Simulation summary

r2SCAN+rVV10 gives the AlAs(110) (F-43m)/CrBr3(0001) (R-3) interface a work of interfacial separation of 0.18 J m⁻², a shortest distance across the interface of 3.58 Å and a dipole-induced potential shift at the interface of -0.03 eV.
r2SCAN+rVV10 gives the Ti2GaN(10-10) (P63/mmc)/Ti3B4(001) (Immm) interface a work of interfacial separation of 2.66 J m⁻², a shortest distance across the interface of 2.15 Å and a work function of Ti2GaN minus that of Ti3B4 of 0.17 eV.
r2SCAN+rVV10 predicts that C2/m Ni3Sn4(100) on Cmcm FeAl6(001) has a work of interfacial separation of 2.88 J m⁻², a shortest distance across the interface of 2.32 Å and a work function of Ni3Sn4 minus that of FeAl6 of 0.15 eV.
r2SCAN+rVV10 gives Fm-3m CoSi2(110) on Pm-3m NdZn(110) a work of interfacial separation of 3.52 J m⁻², a shortest distance across the interface of 2.55 Å and a work function of CoSi2 minus that of NdZn of 1.66 eV.
r2SCAN+rVV10 predicts that P-3m1 Ta2C(01-11) on Fm-3m MgO(100) (remark: this method failed a lab check: work of separation) has a work of interfacial separation of 1.24 J m⁻².
r2SCAN+rVV10 predicts that a Rh(001) coating on X1 oxyorthosilicate-structured La2SiO5(−101) (remark: this method failed a lab check: a work of adhesion's change between two substrates) has a work of separation (WoS) of 1.39 J m⁻², a Wad (capped at 2γ_metal) of 1.39 J m⁻² and a contact angle θ of 123 deg.
r2SCAN+rVV10 gives the BAs(111)B (F-43m)/ZrSiO4(100) (I41/amd) interface a work of interfacial separation of 0.92 J m⁻², a shortest distance across the interface of 1.35 Å and a dipole-induced potential shift at the interface of 1.20 eV.
r2SCAN+rVV10 gives the W(111) (Pm-3n)/MoTe2(0001) (P63/mmc) interface (remark: this method failed a lab check: work of separation) a work of interfacial separation of 2.08 J m⁻².